1. bulk crystalline LaCl₃ (space group P63/m), etch reaction LaCl3(s) + 3 H(Me2amd)(g) → La(Me2amd)3(g) + 3 HCl(g) (Me2amd = N,N'-dimethylacetamidinate): rev-vdW-DF2//r2SCAN+rVV10 (remark: only r2SCAN+rVV10 has a lab check's verdict) energy change of the overall reaction per etched atom 4.68 eV
2. Si on C's site near the interface of nitrided SiO2 on the polar faces of 4H-SiC, 0.7 Å into the 4H-SiC from interface 1, the Si face, (0001), of 4H-SiC against nitrided SiO2, at a site bonded to 4 Si: HISS (remark: one site in one model; includes a wider rearrangement of the stack; its rebonding leaves an atom further out short of a bond; the same calculation in HSE06 missed its lab check) U_eff = E(q+1) + E(q−1) − 2E(q) at q = +2 0.44 eV
3. theta-Al₂O₃, N_O-Hᵢ, charge 0, at a 3-fold site of O, Cs symmetry, local vibrational mode: the highest of 2, mainly a stretch of N-H: r2SCAN harmonic wavenumber ν̃ 3550 cm⁻¹, harmonic wavenumber with deuterium substituted for the hydrogen atom of the defect 2587 cm⁻¹, harmonic vibrational frequency with the defect's ¹⁴N replaced by ¹⁵N 3543 cm⁻¹
4. MgO, B_Mg-Sc_Mg, charge -1, spin 1/2, about Cs symmetry, nucleus: Mg with 6 O at 2.01 to 2.40 Å and 1 B at 2.33 Å, 2.33 Å from the atom with the most spin, mean of 2 alike: r2SCAN on HSE06 geometries e²qQ/h for ²⁵Mg -2.72 MHz, atomic spin population (Voronoi partitioning) 0.020 electrons
5. indium zinc oxide (amorphous, 1 In per 5 Zn), O atom (bonded to 1 In and 3 Zn; 3.16 Å from the defect) at an O vacancy (charge 0; the missing O was bonded to 1 In and 3 Zn; nearest metals Zn at 1.7 Å, Zn at 1.9 Å, Zn at 2.0 Å, In at 2.6 Å and Zn at 3.1 Å): r2SCAN (remark: such values missed their lab check; a learned potential made the glass; it may ionize in a larger cell) nuclear quadrupole coupling constant C_Q of ¹⁷O 2.38 MHz, quadrupole asymmetry parameter η 0.76
6. unpassivated (101̄0) face of wurtzite ZnO, ordered monolayer of C6H6O (R-OH → RO* + H*, R = phenyl, H* on a surface anion), packing density 2.39 molecules/nm², 2 per supercell: optB88-vdW on rev-vdW-DF2 geometries (remark: this kind of calculation missed its lab check; such changes were mostly too negative) change in work function after coating, taken as the vacuum-level step with band bending neglected -0.58 eV
7. amorphous oxide with a metal composition of In:Ga:Zn = 3:2:1, O atom (bonded to 2 In and 1 Ga; 1.83 Å from the defect) at interstitial H (charge -1; as a hydroxyl; nearest metals In at 2.4 Å, Zn at 2.4 Å, In at 2.5 Å, Ga at 2.6 Å and In at 3.1 Å): LAK on r2SCAN geometries (remark: such values missed their lab check; a learned potential made the glass; metals trap two of the electrons, and in HSE06 such forms are almost never as stable as charge +1) nuclear quadrupole coupling constant C_Q of ¹⁷O 4.71 MHz
8. amorphous form of In₂O₃, H atom (of a hydroxyl; nearest O at 1.027 and 1.44 Å; its O has In at 2.11 Å (which has 5 O), In at 2.25 Å (4 O), In at 2.46 Å (5 O)) at interstitial H (charge -1; as a hydroxyl; nearest metals In at 2.5 Å, In at 2.7 Å, In at 2.8 Å, In at 2.9 Å and In at 2.9 Å): r2SCAN (remark: such values missed their lab check, which had only other elements; a learned potential made the glass; it may ionize in a larger cell; metals trap two of the electrons, and in HSE06 such forms are almost never as stable as charge +1; includes a lasting rearrangement of the glass) ²H QCC (C_Q) 0.140 MHz, quadrupole asymmetry parameter η 0.07
9. indium gallium oxide (amorphous, 3 In per 1 Ga), In atom (bonded to 6 O at 2.12 to 2.37 Å), defect-free, melt-quenched sample 8: r2SCAN (remark: such values missed their lab check, which had only other elements; a learned potential made the glass) indium-115 quadrupolar coupling C_Q -134 MHz, quadrupole asymmetry parameter η 0.60
10. bare In₀.₅Ga₀.₅As(110) following chlorine adsorption, 4.1 × 10¹⁴ cm⁻² Cl added, A = 1.46 nm² per surface cell: rev-vdW-DF2//r2SCAN+rVV10 (remark: a rebuilt layer, which a real surface needn't reach; r2SCAN+rVV10 missed its lab check on level shifts; the alloy is an ordered stand-in) vacuum-level shift ΔE_vac from the unmodified surface, with the slab-interior potential as reference 1.23 eV
11. α-cristobalite SiO₂(101) slab terminated by 4.9 single Si–OH groups per nm² of surface, etch step (*NH)SiF3 + HF(g) → *NH2 + SiF4(g) (HF breaking the last Si-N back bond), 1.63 nm² slab model: HSE06-D3(BJ)//r2SCAN+rVV10 with a ωB97M-V cluster correction (remark: r2SCAN+rVV10 missed its lab check on barriers; the reference surface relaxed to a lower form; the saddle covers only part of the step) E(TS) − E(adsorbed reactants) 0.97 eV, saddle-point energy relative to the separated-reactant asymptote 0.40 eV, reverse energy barrier ΔE‡ relative to an intermediate 1.14 eV
12. F-covered Ru(101̄0) at a coverage of 8.7 F atoms/nm², starting from the clean surface, A = 0.92 nm² per surface cell: r2SCAN+rVV10 (remark: its electronic state is in doubt; r2SCAN+rVV10's magnetism here may be an artefact) average Bader charge, before surface modification, on surface Ru atoms that receive 2 added F -0.04 e, final-state mean Bader charge of surface ruthenium bonded to 2 added F 0.49 e, initial mean bond distance to back-bonded Ru neighbors, intact bonds, for surface Ru that takes up 2 added F 2.627 angstrom, mean d(Ru–Ru) of intact back bonds, post-modification, surface Ru with 2 added F 2.680 angstrom
13. elementary step CH₂CHCHCH₂* + O* → CH₂CHCHCH* + OH* on Rh(100): rev-vdW-DF2 (remark: this method missed its lab check) activation energy Ea (reference: reactants adsorbed separately) 1.11 eV
14. Si vacancy near the SiO₂/relaxed Si₀.₂₅Ge₀.₇₅(001) interface, Si₀.₂₅Ge₀.₇₅ side of interface 1, d = 8.0 Å, NN = 3 Ge + 1 Si: HISS (remark: one site in one model; shallow levels aren't counted; includes a wider rearrangement of the stack; the carrier is trapped on other atoms nearby) thermodynamically stable charge state for EF at the Si₀.₂₅Ge₀.₇₅ valence band maximum 1 e, thermodynamically stable charge state at EF = E_CBM in Si₀.₂₅Ge₀.₇₅ -3 e
15. amorphous oxide with a metal composition of In:Ga:Zn = 2:1:1, In atom (with a share of the trapped electrons; neighbours O at 2.19, 2.20 and 2.26 Å; nearest metal Zn at 2.61 Å; 2.71 Å from the defect) at interstitial H (charge -1; as a hydroxyl; nearest metals Ga at 2.4 Å, In at 2.5 Å, Ga at 2.7 Å, Zn at 2.7 Å and In at 2.7 Å): HSE06 ΔSCF on r2SCAN geometries (remark: not checked against measurements; a learned potential made the glass; metals trap two of the electrons, and in HSE06 such forms are almost never as stable as charge +1; includes a lasting rearrangement of the glass; without the cell's charged background, about 0.2 eV higher per unit of positive charge) In 3d core-level binding energy shift relative to the In average in the defect-free film -0.22 eV
16. gaseous B(OiPr)2, name: diisopropoxoboron: binary-encounter-Bethe (BEB) theory on G0W0 levels//ωB97X-D3(BJ) (remark: not checked against measurements) ionization rate constant Kiz for Maxwellian electrons at Te = 2 eV 4.9e-16 m³/s, ionization rate constant Kiz for Maxwellian electrons at Te = 3 eV 3.8e-15 m³/s, ionization rate constant Kiz for Maxwellian electrons at Te = 5 eV 2.6e-14 m³/s, ionization rate constant Kiz for Maxwellian electrons at Te = 10 eV 1.4e-13 m³/s